Calculated properties

Compound, Space group, Case, Theory, Remark, Result
tellurium(IV) oxide (TeO2), Fdd2, Al dopant on a Te site (Al_Te), r²SCAN with HSE06 band edges, further charges may be stable, "PL FWHM (300 K, hole capture, initial charge -3) 0.58 eV"
lithium metahafnate (Li2HfO3), C2/c, "Mg dopant on a Li site (Mg_Li), site 4e at 0 0.24 0.25", r²SCAN with HSE06 band edges, further charges may be stable, "PL FWHM (300 K, hole capture, initial charge 0) 0.75 eV"
zirconium oxide (ZrO2), Pca2_1, Al dopant on a Zr site (Al_Zr), r²SCAN with HSE06 band edges, further charges may be stable, luminescence band width at 300 K for capture of an electron by the defect with charge 0 0.71 eV
rubidium lanthanum tungstate (RbLaW2O8), C2/m, Rb-on-La antisite defect (Rb_La), r²SCAN with HSE06 band edges, further charges may be stable, luminescence band width at 300 K for capture of an electron by the defect with charge -1 0.73 eV
barium fluorogermanate (BaGeF6), R-3m, As dopant on a Ge site (As_Ge), r²SCAN with HSE06 band edges, -, "PL FWHM (300 K, hole capture, initial charge -1) 0.87 eV"
corundum-type indium sesquioxide, R-3c, C dopant on an O site (C_O), r²SCAN with HSE06 band edges, further charges may be stable, "PL FWHM (300 K, hole capture, initial charge +3) 0.70 eV"
HfMg2O4, C2/m, interstitial Mg (Mg_i), r²SCAN with HSE06 band edges, -, "PL FWHM (300 K, hole capture, initial charge +1) 0.67 eV"
palladium thiophosphate (Pd3P2S8), P-3m1, "Cl dopant on a S site (Cl_S), site 2d at 1/3 2/3 0.6", r²SCAN+rVV10 with HSE06 band edges, further charges may be stable, "PL FWHM (300 K, hole capture, initial charge -1) 0.43 eV"
ZrGeO4, I41/a, Nb on Zr's site, r²SCAN with HSE06 band edges, -, "PL FWHM (300 K, hole capture, initial charge 0) 0.62 eV"
Al5C3N, P6_3/mmc, interstitial C (C_i), r²SCAN with HSE06 band edges, -, luminescence band width at 300 K for capture of an electron by the defect with charge +1 0.56 eV
mazorite (tribarium phosphate), -, "La dopant on a Ba site (La_Ba), site 3a at 0 0 0", r²SCAN with HSE06 band edges, -, "PL FWHM (300 K, hole capture, initial charge -3) 0.69 eV"
TiScSbO6, P-31c, Mg dopant on a Sc site (Mg_Sc), r²SCAN with HSE06 band edges, -, luminescence band width at 300 K for capture of an electron by the defect with charge 0 0.71 eV